compound & symmetry & system & method & mid-gap defect formation energy in the most favourable chemical-potential limit [eV] \\
\hline
tetragonal CuAl$_{2}$AsSe$_{2}$ & I$\bar{4}$m2 & Cu vacancy (V$_{\mathrm{Cu}}$) & the study of a defect (r2SCAN, against HSE06's band edges) & 0.08 \\